1. gas-phase dissociation GeHEt2 → GeHEt + C2H5: B2GP-PLYP-D3(BJ)//ωB97X-D3(BJ) (remark: not checked against measurements) bond dissociation energy (BDE) at 0 K 1.97 eV
2. wurtzite ZnO (P63mc), N on O's site, charge +1, spin 1, about C1 symmetry, nucleus: N with 4 Zn at 2.01 to 2.25 Å, part of the defect and with the most spin: hybrid DFT (HSE06) (remark: this charge is never the stable one) spin-up minus spin-down p occupation in the atom's PAW sphere 0.950 electrons
3. amorphous indium gallium zinc oxide with an atomic ratio of In:Ga:Zn = 2:1:1, O atom (bonded to 1 In, 1 Ga and 1 Zn; 3.78 Å from the defect) at an O vacancy (charge +2; the missing O was bonded to 1 In, 2 Ga and 1 Zn; nearest metals Ga at 2.1 Å, Ga at 2.2 Å, In at 2.7 Å, Ga at 3.0 Å and Zn at 3.1 Å): DFT (r2SCAN) (remark: not checked against measurements; a learned potential made the glass; includes a lasting rearrangement of the glass; without the cell's charged background, about 0.2 eV higher per unit of positive charge; with the core hole its sign may differ) initial-state O 1s core-level binding energy shift relative to the O average in the defect-free film -0.22 eV, initial-state chemical shift of the O 1s XPS binding energy from the same atom's defect-free value -0.06 eV
4. the gas-phase dissociative ionization e⁻ + GeH2(iPr) → GeH(iPr)⁺ + H + 2 e⁻: B2GP-PLYP-D3(BJ)//ωB97X-D3(BJ) (remark: not checked against measurements) thermochemical reaction threshold ΔE(0 K) 10.25 eV